Simulation summary

film of cubic Cu(100) on cubic LaAlO<sub>3</sub>(100)
functional: r2SCAN+rVV10
remark: this method failed a lab check: work of separation
work of separation: 1.32 J m⁻²

Cmcm YGe3(010) on P4/nmm CaHI(001)
functional: r2SCAN+rVV10
remark: this method failed a lab check: work of separation
work of separation: 0.53 J m⁻²

film of tetragonal TiAlN<sub>2</sub>(001) [rock salt (100)] on hexagonal MoSe<sub>2</sub>(0001)
functional: r2SCAN+rVV10
remark: this method failed a lab check: work of separation
work of separation: 1.16 J m⁻²

Sn(100) on WSi<sub>2</sub>(001)
functional: r2SCAN+rVV10
work of separation: 1.73 J m⁻²
work of adhesion (lesser of the work of separation and twice the metal surface energy): 1.19 J m⁻²
contact angle: 0 °
interfacial separation: 2.51 Å